{"compound": "reaction Mo(PhMe)* → Mo(cyclo[C(CH2)CHCHCHCHCH])* + H* on Mo(110)", "method": "optB88-vdW//rev-vdW-DF2", "remark": "the same calculation in rev-vdW-DF2 missed its lab check", "activation barrier from the adsorbed reactant [eV]": 0.50}